Calculated properties

Li4CuTeO6 (C2, #5) by r2SCAN => magnitude of the spin contribution to the copper magnetic moment in the presence of SOC 0.67 Bohr magnetons
FrGdZnSe3 (Cmcm, #63) by r²SCAN+rVV10 => magnitude of the spin contribution to the gadolinium magnetic moment in the presence of SOC 6.95 Bohr magnetons
Fe2TaTe3 (P21/m) by r²SCAN+rVV10 => magnitude of the spin contribution to the tantalum magnetic moment in the presence of SOC 0.39 Bohr magnetons, spin contribution to the total magnetic moment with SOC 4.75 μB per formula unit
Cr2Ni9Sn (P4/mmm, #123) by r2SCAN => magnitude of the spin contribution to the chromium magnetic moment in the presence of SOC 2.52 Bohr magnetons, spin contribution to the total magnetic moment with SOC 4.30 μB per formula unit